Calculated properties

AuCa2O2Br (R-3m, rhombohedral)
functional: DFT-LDA
effective mass of electrons: 0.53 m_e